## Te8S (C2), temperature: 300, bands: hse06, carriers: holes, doping: 19
AMSET without the carriers' screening of phonons (r2SCAN's bands fitted to HSE06's, with spin-orbit coupling) results
polar optical phonon (POP) fraction of intrinsic hole scattering at 300 K: 72 %
Fröhlich scattering rate for holes in the pristine material at 300 K: 16.1 per ps
Seebeck coefficient calculated with AMSET at 300 K and a hole concentration of 10¹⁹ cm⁻³: 246 μV K⁻¹

## Te8Se (C2), temperature: 300, bands: hse06, carriers: holes, doping: 19
AMSET without the carriers' screening of phonons (r2SCAN's bands fitted to HSE06's, with spin-orbit coupling) results
polar optical phonon (POP) fraction of intrinsic hole scattering at 300 K: 56 %
Fröhlich scattering rate for holes in the pristine material at 300 K: 20.0 per ps
hole conductivity σ_p from AMSET (10¹⁹ holes/cm³, 300 K): 186 S/cm
Seebeck coefficient calculated with AMSET at 300 K and a hole concentration of 10¹⁹ cm⁻³: 237 μV K⁻¹

## Cu2CdSiTeSe3 (Cm)
AMSET without the carriers' screening of phonons (r2SCAN's bands fitted to HSE06's, with spin-orbit coupling) results
polar optical phonon (POP) fraction of intrinsic hole scattering at 300 K: 97 %
p-type power factor anisotropy at 300 K (AMSET, best-axis peak over worst-axis value at the same doping): 2.2
peak thermoelectric power factor (PF) for holes along the most favorable axis calculated with AMSET at 300 K: 17.9 μW/(cm K²)
hole conductivity σ_p from AMSET (10¹⁹ holes/cm³, 300 K): 82 S/cm
μ_p from AMSET at 300 K and 10¹⁹ holes/cm³: 51 cm² V⁻¹ s⁻¹

## ordered BeSnAs0.5P1.5 (C2)
AMSET without the carriers' screening of phonons (r2SCAN's bands fitted to HSE06's, with spin-orbit coupling) results
polar optical phonon (POP) fraction of intrinsic hole scattering at 300 K: 95 %
p-type power factor anisotropy at 300 K (AMSET, best-axis peak over worst-axis value at the same doping): 1.8
peak thermoelectric power factor (PF) for holes along the most favorable axis calculated with AMSET at 300 K: 17.3 μW/(cm K²)
hole conductivity σ_p from AMSET (10¹⁹ holes/cm³, 300 K): 222 S/cm
μ_p from AMSET at 300 K and 10¹⁹ holes/cm³: 139 cm² V⁻¹ s⁻¹